Simulation summary

When Ag2BaGeCl6 (R3) is calculated with B3PW91, the calculated E_gap is 4.61 eV.
We ran vdW-DF3-opt1 on BaCuYSe3 (P21/m) (on the lattice of BaCuBiSe3) and found that its calculated E_gap is 0.66 eV.
When In2GaAsPSb (Cm, #8) (+2.25% shear strain between [100] and [010]) is calculated with HISS, the calculated E_gap is 0.88 eV.
We ran r²SCAN on Cd4HgSe2Te3 (Imm2, #44) and found that its calculated E_gap is 0.56 eV.
When hexagonal close-packed Ba is calculated with r²SCAN, the calculated E_gap is 0.00 eV. Experimentally, Ba (phase not stated) has a band gap of 0 eV (metallic, no gap).
When Fe3Co4Ge (P4/mmm, #123) (at 2 GPa) is calculated with HSE, the calculated E_gap is 0.00 eV.
We ran MS-B86bl on TaRu3In2 (P4/mmm) and found that its calculated E_gap is 0.00 eV.
We ran TASK on Fr2PdH6 (Fm-3m, #225) (at 3 GPa) and found that its calculated E_gap is 4.67 eV.